PBEsol ΔSCF on r2SCAN+rVV10 geometries gives a Cl atom (bonded to Si, and to Hf of the surface) of intact adsorbed SiMe3Cl on clean (-111)-oriented monoclinic HfO2 surface (coverage 0.76 per nm²) (remark: its lab check passed, but had no case like this; at best metastable, as a reacted form is lower) a Cl 2p3/2 core-level binding energy (CLBE, from the surface's pre-adsorption vacuum level, aligned to one measured peak) of 205.36 eV.

r2SCAN ΔSCF on r2SCAN+rVV10 geometries predicts that a Cl atom (bonded to Si; one of 3 alike) of intact adsorbed Si2Cl6 on Ru(0001)-p(2×2)-O (θ = 1/4, hcp sites) (coverage 0.99 per nm²) (remark: its lab check passed, but had no case like this; at best metastable, as a reacted form is lower) has a Cl 2p3/2 BE (vs. E_F, one-point calibration to experiment) of 199.13 eV.

HSE06 ΔSCF on r2SCAN+rVV10 geometries gives a Cl atom (in Cl5Ta; bonded to Ta, and to Si of the surface) of reacted TaCl5 (inserted into a surface Si-O bond) on dried amorphous SiO2, with strained, exposed Si and 1.4 free OH per nm² (coverage 0.69 per nm²) (remark: its lab check passed, but had no case like this; one small patch, and a learned potential made the glass; the surface is metastable, as it has a lower form; other products may be lower) a Cl 2p3/2 core-level binding energy (CLBE, from the surface's pre-adsorption vacuum level, aligned to one measured peak) of 206.18 eV.

PBEsol ΔSCF on r2SCAN+rVV10 geometries predicts that a Cl atom (in Cl2P; bonded to P; one of 2 alike) of reacted PCl3 (split into Cl2P (on O) and HCl (with H from the slab, with no bond to the surface)) on amorphous Al2O3 with a surface OH density of 7.2 nm⁻² (coverage 0.90 per nm²) (remark: its lab check passed, but had no case like this; one small patch, and a learned potential made the glass; the surface is metastable, as it has a lower form; other products may be lower) has a Cl 2p3/2 core-level binding energy (CLBE, from the surface's pre-adsorption vacuum level, aligned to one measured peak) of 204.32 eV.